{"compound": "Ge1 Te1 Th1", "space_group": "I4/mmm", "system": "Cl at the Te position (ClTe), 1 in 10", "method": "DFT-PBEsol", "substitutional energy [eV]": -0.7}
{"compound": "As2 Ga2 In1 P1", "space_group": "P3m1", "system": "Zn at the In position (ZnIn), 1 in 4", "method": "PBE+D3", "remark": "doubtful: it includes the strain energy of another functional's geometry", "substitutional energy [eV]": 0.0}
{"compound": "B1 N1", "system": "S at the N position (SN) in a sheet, 1 in 16", "method": "DFT-PBEsol", "substitutional energy [eV]": 4.7}
{"compound": "Al1 As2 Ga2 P1", "space_group": "P3m1", "system": "Te at the As position (TeAs) (next to 4 Ga), 1 in 8", "method": "DFT-PBEsol", "remark": "doubtful: it includes the strain energy of another functional's geometry", "substitutional energy [eV]": 1.0}